{"compound": "amorphous Ti0.7Al0.3O1.85 on SiGe3", "method": "dielectric-dependent PBE0", "remark": "a learned potential made the glass; this method failed its lab check", "calculated insulator bandgap Eg [eV]": 5.291}
{"compound": "a-Ti0.8La0.2O1.9/4H-SiC interface", "method": "dielectric-dependent PBE0", "remark": "a learned potential made the glass", "calculated insulator bandgap Eg [eV]": 4.832}
{"compound": "a-Nb0.9Hf0.1O2.45/Ge7Sn interface", "method": "dielectric-dependent PBE0", "remark": "a learned potential made the glass; this method failed its lab check", "calculated insulator bandgap Eg [eV]": 5.354}
{"compound": "a-Y0.8B0.2O1.5/GaN interface", "method": "dielectric-dependent PBE0", "remark": "a learned potential made the glass", "calculated insulator bandgap Eg [eV]": 6.098}
{"compound": "a-Ta0.9La0.1O2.4/1L MoS2 interface", "method": "dielectric-dependent PBE0", "remark": "a learned potential made the glass; this method failed its lab check", "calculated insulator bandgap Eg [eV]": 5.572}
{"compound": "a-Ti0.6Ca0.4O1.16N0.29/GaN interface", "method": "dielectric-dependent PBE0", "remark": "a learned potential made the glass", "calculated insulator bandgap Eg [eV]": 4.098}
{"compound": "amorphous Ta0.6Ca0.4O1.9 on GaN", "method": "dielectric-dependent PBE0", "remark": "a learned potential made the glass", "calculated insulator bandgap Eg [eV]": 6.281}
{"compound": "a-Al0.9Si0.1O0.94N0.4/GaN interface", "method": "dielectric-dependent PBE0", "remark": "a learned potential made the glass", "calculated insulator bandgap Eg [eV]": 5.612}
{"compound": "a-La0.7Al0.3O1.5/SiGe interface", "method": "dielectric-dependent PBE0", "remark": "a learned potential made the glass; this method failed its lab check", "calculated insulator bandgap Eg [eV]": 5.506}
{"compound": "amorphous Si0.7Hf0.3O2 on Ga2AsP", "method": "dielectric-dependent PBE0", "remark": "a learned potential made the glass; this method failed its lab check", "calculated insulator bandgap Eg [eV]": 8.446}
{"compound": "a-Sm0.9Sc0.1O1.5/4H-SiC interface", "method": "dielectric-dependent PBE0", "remark": "a learned potential made the glass; 4f levels left out", "calculated insulator bandgap Eg [eV]": 5.121}
{"compound": "a-SnO2/Ge interface", "method": "dielectric-dependent PBE0", "remark": "a learned potential made the glass; this method failed its lab check", "calculated insulator bandgap Eg [eV]": 2.889}
{"compound": "a-Al0.5Ti0.5O1.5N0.17/3C-SiC interface", "method": "dielectric-dependent PBE0", "remark": "a learned potential made the glass; this method failed its lab check", "calculated insulator bandgap Eg [eV]": 4.872}
{"compound": "a-Sc0.9Si0.1O0.94N0.4/GaN interface", "method": "dielectric-dependent PBE0", "remark": "a learned potential made the glass", "calculated insulator bandgap Eg [eV]": 4.181}
{"compound": "amorphous Sm0.7Si0.3O1.65 on 4H-SiC", "method": "dielectric-dependent PBE0", "remark": "a learned potential made the glass; 4f levels left out", "calculated insulator bandgap Eg [eV]": 6.104}
{"compound": "a-Ti0.8Be0.2O1.8/4H-SiC interface", "method": "dielectric-dependent PBE0", "remark": "a learned potential made the glass", "calculated insulator bandgap Eg [eV]": 4.791}
{"compound": "a-TiO2/GaN interface", "method": "dielectric-dependent PBE0", "remark": "a learned potential made the glass", "calculated insulator bandgap Eg [eV]": 4.661}
{"compound": "amorphous Al2O3 on In2AsP", "method": "dielectric-dependent PBE0", "remark": "a learned potential made the glass; this method failed its lab check", "calculated insulator bandgap Eg [eV]": 7.250}
{"compound": "a-Al0.8Si0.2O0.64N0.64/InGaAs2 interface", "method": "dielectric-dependent PBE0", "remark": "a learned potential made the glass; this method failed its lab check", "calculated insulator bandgap Eg [eV]": 5.115}
{"compound": "a-Ti0.8Ta0.2O2.1/InSb interface", "method": "dielectric-dependent PBE0", "remark": "a learned potential made the glass; this method failed its lab check", "calculated insulator bandgap Eg [eV]": 4.865}
{"compound": "a-Al0.9B0.1O1.5/Si interface", "method": "dielectric-dependent PBE0", "remark": "a learned potential made the glass; this method failed its lab check", "calculated insulator bandgap Eg [eV]": 7.367}
{"compound": "a-Hf0.9Al0.1O1.67N0.19/GaN interface", "method": "dielectric-dependent PBE0", "remark": "a learned potential made the glass", "calculated insulator bandgap Eg [eV]": 5.515}
{"compound": "a-Si0.9Er0.1O1.67N0.19/GaN interface", "method": "dielectric-dependent PBE0", "remark": "a learned potential made the glass; 4f levels left out", "calculated insulator bandgap Eg [eV]": 7.741}
{"compound": "amorphous Mg0.7In0.3O1.15 on Ge", "method": "dielectric-dependent PBE0", "remark": "a learned potential made the glass; this method failed its lab check", "calculated insulator bandgap Eg [eV]": 4.047}
{"compound": "a-Hf0.6La0.4O1.8/1L MoTe2 interface", "method": "dielectric-dependent PBE0", "remark": "a learned potential made the glass; this method failed its lab check", "calculated insulator bandgap Eg [eV]": 5.834}
{"compound": "a-Si0.9Nb0.1O2.05/GaN interface", "method": "dielectric-dependent PBE0", "remark": "a learned potential made the glass", "calculated insulator bandgap Eg [eV]": 8.610}
{"compound": "a-SiO2/InGaSb2 interface", "method": "dielectric-dependent PBE0", "remark": "a learned potential made the glass; this method failed its lab check", "calculated insulator bandgap Eg [eV]": 9.830}
{"compound": "a-Ti0.6Sc0.4O1.8/1L WS2 interface", "method": "dielectric-dependent PBE0", "remark": "a learned potential made the glass; this method failed its lab check", "calculated insulator bandgap Eg [eV]": 4.948}
{"compound": "amorphous Mg1O0.61N0.26 on GaN", "method": "dielectric-dependent PBE0", "remark": "a learned potential made the glass", "calculated insulator bandgap Eg [eV]": 3.254}
{"compound": "a-SiO0.8N0.8/In2AsP interface", "method": "dielectric-dependent PBE0", "remark": "a learned potential made the glass; this method failed its lab check", "calculated insulator bandgap Eg [eV]": 6.428}
{"compound": "a-Al0.7Y0.3O1.5/4H-SiC interface", "method": "dielectric-dependent PBE0", "remark": "a learned potential made the glass", "calculated insulator bandgap Eg [eV]": 6.579}
{"compound": "a-Si0.8Al0.2O1.9/Si interface", "method": "dielectric-dependent PBE0", "remark": "a learned potential made the glass; this method failed its lab check", "calculated insulator bandgap Eg [eV]": 8.976}